Computed values

Crystal & System & Theory & Remark & Nuclear quadrupole coupling constant C_Q of ¹⁷O [MHz] \\
\hline
a-InGaZnO$_{4}$ & O atom (bonded to 2 In and 1 Ga; 3.19 Å from the defect) at an O vacancy holding one H (charge -1; as H on metal; the missing O was bonded to 1 In, 2 Ga and 1 Zn; nearest metals Ga at 1.8 Å, Ga at 2.1 Å, In at 2.3 Å, Zn at 2.4 Å and In at 3.7 Å) & LAK on r2SCAN geometries & such values missed their lab check; a learned potential made the glass; metals trap two of the electrons, and in HSE06 such forms are almost never as stable as charge +1 & 4.22 \\